Formula & Space group & Case & Theory & Result \\
\hline
HfAu$_{4}$ & Fmmm, no. 69 & - & WC & electronic DOS in a window of about ±0.4 eV centered on the Fermi energy 0.410 states/eV per atom \\
MgYSn$_{2}$ & P4/mmm, no. 123 & neutral Sn-on-Y antisite (Sn$_{\mathrm{Y}}$), 32-atom supercell & GGA-PBEsol & electronic DOS in a window of about ±0.4 eV centered on the Fermi energy 0.470 states/eV per atom \\
Fe$_{5}$Co$_{3}$B$_{4}$ & Cm, no. 8 & - & r²SCAN+rVV10 & electronic DOS in a window of about ±0.4 eV centered on the Fermi energy 0.520 states/eV per atom; spin polarization near the Fermi level -52.26 %; highest spin moment of any atom 2.666 μB \\
Sc$_{4}$S$_{3}$ & Cmmm, no. 65 & neutral S monovacancy (V$_{\mathrm{S}}$) (site 1 of 2), 28-atom supercell & HISS & electronic DOS in a window of about ±0.4 eV centered on the Fermi energy 0.458 states/eV per atom \\
Rh$_{2}$Sb & Pnma, no. 62 & - & r²SCAN & electronic DOS in a window of about ±0.4 eV centered on the Fermi energy 0.633 states/eV per atom \\
IrRh & R-3m & - & r²SCAN+D3(BJ)-ATM & electronic DOS in a window of about ±0.4 eV centered on the Fermi energy 1.098 states/eV per atom \\
hexagonal pentatitanium trisilicide & - & Co substituting for Si (Co$_{\mathrm{Si}}$), 1/12 substitution & r²SCAN+rVV10 & electronic DOS in a window of about ±0.4 eV centered on the Fermi energy 0.732 states/eV per atom \\
WFe$_{4}$Al & F$\bar{4}$3m, no. 216 & - & rSCAN & electronic DOS in a window of about ±0.4 eV centered on the Fermi energy 0.621 states/eV per atom; spin polarization near the Fermi level 22.62 %; highest spin moment of any atom 2.375 μB \\
La$_{4}$As$_{2}$SbBi & P2/m, no. 10 & - & r²SCAN-L & electronic DOS in a window of about ±0.4 eV centered on the Fermi energy 0.150 states/eV per atom \\
La$_{6}$Sb$_{2}$AsTe$_{3}$ & P$\bar{1}$, no. 2 & - & HSE & electronic DOS in a window of about ±0.4 eV centered on the Fermi energy 0.348 states/eV per atom \\
Ti$_{2}$V$_{5}$W$_{5}$ & P3m1, no. 156 & Ta substituting for vanadium (Ta$_{\mathrm{V}}$) (next to 2 Ti, 3 V and 9 W), 1/15 substitution & GGA-PBEsol & electronic DOS in a window of about ±0.4 eV centered on the Fermi energy 1.177 states/eV per atom \\
Ta2MnSe4 & P-1 & W substituting for Mn, 1 in 4 & GGA-PBEsol & electronic DOS in a window of about ±0.4 eV centered on the Fermi energy 0.434 states/eV per atom; spin polarization near the Fermi level -2.02 %; total spin moment m$_{s}$ of the cell 3.415 μB; highest spin moment of any atom 3.844 μB \\
SrHfP$_{2}$ & R3m, no. 160 & neutral Sr monovacancy (V$_{\mathrm{Sr}}$), 28-atom supercell & HSE & electronic DOS in a window of about ±0.4 eV centered on the Fermi energy 0.199 states/eV per atom \\
Sc$_{4}$PdNi$_{2}$Ag & R$\bar{3}$m, no. 166 & neutral Sc-on-Pd antisite (Sc$_{\mathrm{Pd}}$), 32-atom supercell & HSE & electronic DOS in a window of about ±0.4 eV centered on the Fermi energy 0.559 states/eV per atom \\
La$_{4}$Ir$_{3}$Cu & Pmm2, no. 25 & neutral Cu-on-Ir antisite (Cu$_{\mathrm{Ir}}$) (site 2 of 3), 32-atom supercell & GGA-PBEsol & electronic DOS in a window of about ±0.4 eV centered on the Fermi energy 0.614 states/eV per atom \\
Ca$_{2}$RuIr$_{3}$Si$_{4}$ & P$\bar{4}$m2, no. 115 & La substituting for Ca (La$_{\mathrm{Ca}}$), 1/8 substitution & DFT-LDA & electronic DOS in a window of about ±0.4 eV centered on the Fermi energy 0.465 states/eV per atom \\
CaPt2B2C & I4/mmm & - & GGA-PBEsol & electronic DOS in a window of about ±0.4 eV centered on the Fermi energy 0.167 states/eV per atom \\
ZnGa$_{4}$Al$_{5}$ & P$\bar{1}$, no. 2 & Si substituting for Ga (Si$_{\mathrm{Ga}}$) (site 2 of 2), 1/20 substitution & r²SCAN & electronic DOS in a window of about ±0.4 eV centered on the Fermi energy 0.339 states/eV per atom \\
HfZr$_{4}$Nb$_{2}$N$_{7}$ & Cm, no. 8 & - & mBEEF & electronic DOS in a window of about ±0.4 eV centered on the Fermi energy 0.340 states/eV per atom \\
W$_{5}$MoIr$_{5}$Cu & Pm, no. 6 & neutral Ir-on-W antisite (Ir$_{\mathrm{W}}$) (site 3 of 5), 24-atom supercell & vdW-DF-C09 & electronic DOS in a window of about ±0.4 eV centered on the Fermi energy 0.620 states/eV per atom \\
orthorhombic perovskite CaVO$_{3}$ & - & Au substituting for vanadium (Au$_{\mathrm{V}}$), 1/8 substitution & OFR2 & electronic DOS in a window of about ±0.4 eV centered on the Fermi energy 0.313 states/eV per atom \\
In$_{3}$Se$_{4}$ & - & Pb substituting for In (Pb$_{\mathrm{In}}$) (6-fold site) in a sheet, 1/12 substitution & rev-vdW-DF2 & electronic DOS in a window of about ±0.4 eV centered on the Fermi energy 0.191 states/eV per atom \\
orthorhombic Cu2GeSe3 & Imm2 & Bi substituting for Se (next to 3 Cu and 1 Ge), 1 in 15 & optB88-vdW & electronic DOS in a window of about ±0.4 eV centered on the Fermi energy 0.266 states/eV per atom \\
Ca2MgCoRh & C2/c & - & GGA-PBEsol & electronic DOS in a window of about ±0.4 eV centered on the Fermi energy 0.771 states/eV per atom; spin polarization near the Fermi level -38.93 %; Hill shear modulus 25.09 GPa; Hill Young's modulus E$_{H}$ 66.32 GPa; frequency of the highest optical mode at Γ in the computed cell 304.1 cm-1; highest spin moment of any atom 1.127 μB \\